At the DFT-r2SCAN level, monoclinic BiAl(BO3)2 (C2, monoclinic) shows a mass per unit volume of 4.35 g cm⁻³, a decomposition energy (negative if stable) of 25 meV atom⁻¹ and a crystal binding energy relative to isolated atoms of 5.96 eV/atom.
At the r2SCAN+rVV10 level, CaSnN2 (Pna21) shows a mass per unit volume of 4.76 g cm⁻³, a decomposition energy (negative if stable) of 59 meV atom⁻¹ and a crystal binding energy relative to isolated atoms of 4.46 eV/atom.
According to DFT-r2SCAN, scandium tin nitride (Sc$_{3}$SnN) (Pm-3m) has a mass per unit volume of 5.06 g cm⁻³, a decomposition energy (negative if stable) of -10 meV atom⁻¹, a crystal binding energy relative to isolated atoms of 5.32 eV/atom and a DOS at the Fermi level of 0.57 per eV per atom.
At the r2SCAN+rVV10 level, rubidium aluminum antimonide (Rb$_{2}$Al$_{2}$Sb$_{3}$) (Pbca) shows a mass per unit volume of 4.11 g cm⁻³, a decomposition energy (negative if stable) of 180 meV atom⁻¹ and a crystal binding energy relative to isolated atoms of 2.78 eV/atom.
According to DFT-r2SCAN, hafnium titanium carbide (Hf$_{2}$Ti$_{2}$C$_{3}$) (C2/m) has a mass per unit volume of 8.91 g cm⁻³, a decomposition energy (negative if stable) of 13 meV atom⁻¹, a crystal binding energy relative to isolated atoms of 7.38 eV/atom and a DOS at the Fermi level of 0.34 per eV per atom.
At the DFT-r2SCAN level, magnesium rhodium germanide (Mg$_{5}$Rh$_{6}$Ge) (Immm) shows a mass per unit volume of 7.78 g cm⁻³, a decomposition energy (negative if stable) of -10 meV atom⁻¹, a crystal binding energy relative to isolated atoms of 4.34 eV/atom and a DOS at the Fermi level of 0.36 per eV per atom.
At the r2SCAN+U level, cubic CsFeO$_{2}$ shows a mass per unit volume of 4.71 g cm⁻³ and a decomposition energy (negative if stable) of 23 meV atom⁻¹.
According to DFT-r2SCAN, CdSiF6 (R-3) has a mass per unit volume of 4.31 g cm⁻³, a decomposition energy (negative if stable) of -38 meV atom⁻¹ and a crystal binding energy relative to isolated atoms of 4.43 eV/atom.
According to DFT-r2SCAN, Cu$_{2}$CdGeTe$_{2}$S$_{2}$ (Pmn2$_{1}$) has a mass per unit volume of 5.49 g cm⁻³, a decomposition energy (negative if stable) of 47 meV atom⁻¹ and a crystal binding energy relative to isolated atoms of 3.23 eV/atom.
At the r2SCAN+rVV10 level, Hg(C$_{5}$H$_{3}$N$_{6}$)$_{2}$·2H$_{2}$O (P2$_{1}$/c) shows a mass per unit volume of 2.46 g cm⁻³, a decomposition energy (negative if stable) of 298 meV atom⁻¹ and a crystal binding energy relative to isolated atoms of 4.70 eV/atom.
According to DFT-r2SCAN, intermetallic Ca$_{2}$Bi (I4/mmm) has a mass per unit volume of 4.84 g cm⁻³, a decomposition energy (negative if stable) of -6 meV atom⁻¹ and a crystal binding energy relative to isolated atoms of 3.09 eV/atom.
At the DFT-r2SCAN level, Sc24Zn12SiN12 (Amm2) (no spin) shows a mass per unit volume of 4.64 g cm⁻³, a crystal binding energy relative to isolated atoms of 4.80 eV/atom and a DOS at the Fermi level of 0.469 per eV per atom.
At the DFT-r2SCAN level, intermetallic Co$_{3}$Ru (P-6m2) shows a mass per unit volume of 9.97 g cm⁻³, a decomposition energy (negative if stable) of 150 meV atom⁻¹, a crystal binding energy relative to isolated atoms of 4.97 eV/atom and a DOS at the Fermi level of 0.63 per eV per atom.
At the optB86b-vdW level, Ga7SbP8Se32 (I222) shows a mass per unit volume of 4.22 g cm⁻³.
At the DFT-r2SCAN level, V (Im-3m) shows a mass per unit volume of 6.38 g cm⁻³, a decomposition energy (negative if stable) of -1 meV atom⁻¹, a crystal binding energy relative to isolated atoms of 4.65 eV/atom and a DOS at the Fermi level of 1.67 per eV per atom. In the lab, it shows a density of 6 g/cm³ (cubic) and a cohesive energy of 5.31 eV per atom (tabulated as surface binding energy, taken equal to cohesive energy).
At the DFT-r2SCAN level, lanthanum iridium oxide (LaIrO$_{4}$) (P2$_{1}$/c) shows a mass per unit volume of 7.57 g cm⁻³, a decomposition energy (negative if stable) of 87 meV atom⁻¹ and a crystal binding energy relative to isolated atoms of 5.74 eV/atom.
At the DFT-r2SCAN level, Mo$_{40}$B$_{24}$P (P422) (no spin) shows a mass per unit volume of 8.97 g cm⁻³, a crystal binding energy relative to isolated atoms of 6.15 eV/atom and a DOS at the Fermi level of 0.534 per eV per atom.
At the DFT-r2SCAN level, intermetallic CaNi$_{3}$Al$_{2}$ (P6/mmm) shows a mass per unit volume of 5.02 g cm⁻³, a decomposition energy (negative if stable) of 22 meV atom⁻¹, a crystal binding energy relative to isolated atoms of 4.34 eV/atom and a DOS at the Fermi level of 0.29 per eV per atom.
At the r2SCAN+U level, Sr2BiV3O11 (P-1) shows a mass per unit volume of 4.82 g cm⁻³ and a decomposition energy (negative if stable) of -2 meV atom⁻¹.
According to DFT-r2SCAN, intermetallic Pd$_{3}$Cd (I4/mmm) has a mass per unit volume of 11.29 g cm⁻³, a decomposition energy (negative if stable) of -15 meV atom⁻¹, a crystal binding energy relative to isolated atoms of 3.64 eV/atom and a DOS at the Fermi level of 0.54 per eV per atom.
According to DFT-r2SCAN, barium rhodium silicide (BaRh$_{2}$Si$_{9}$) (C2/c) has a mass per unit volume of 4.75 g cm⁻³, a decomposition energy (negative if stable) of 11 meV atom⁻¹ and a crystal binding energy relative to isolated atoms of 4.97 eV/atom.
At the r2SCAN+rVV10 level, ScF$_{3}$ (scandium fluoride) (Pm-3m) shows a mass per unit volume of 2.60 g cm⁻³ and a crystal binding energy relative to isolated atoms of 5.99 eV/atom. In experiments on it, the density is 2.5 g/cm³ and the cohesive energy is 5.86 eV per atom (heats of formation).
According to DFT-r2SCAN, yttrium cobalt silicide (Y$_{12}$Co$_{6}$Si) (Im-3) has a mass per unit volume of 5.36 g cm⁻³, a decomposition energy (negative if stable) of 47 meV atom⁻¹, a crystal binding energy relative to isolated atoms of 4.48 eV/atom and a DOS at the Fermi level of 0.52 per eV per atom.
At the DFT-PBEsol level, intermetallic CaCuIn$_{2}$ (Cmcm) shows a mass per unit volume of 6.43 g cm⁻³, a decomposition energy (negative if stable) of 17 meV atom⁻¹ and a DOS at the Fermi level of 0.31 per eV per atom.